A freestanding 1.17-nm-diameter nanowire oriented along the [100] direction of IrAl in Pm3̄m, #221 (24 atoms per repeat, as Al12Ir12) was studied in r²SCAN, where its N(EF) equals 0.299 states/(eV atom).
The reaction Si-O + HF → Si-F + H-O of one molecule with one Si-O bond in porous organosilicate glass (SiCOH) with a CH3:Si ratio of 2:3 (Si₂₇C₁₈O₄₅H₅₄ model) (at one 1.62 Å bond picked for a low transition state, with the attacked Si bonded to 3 O and 1 C, and the leaving O to 2 Si at an angle of 136° to the bond) was studied in PBE0-D3(BJ) on r2SCAN+rVV10 geometries (remark: barely checked against measurements; the glass is a bond-switching model; probably about 0.2 eV too low, to judge by coupled cluster on molecules; the highest of 2 saddles), where its transition-state energy relative to the gas-phase molecule and pristine glass equals 0.80 eV and its activation energy relative to the molecule's lowest-energy state next to the bond equals 1.19 eV.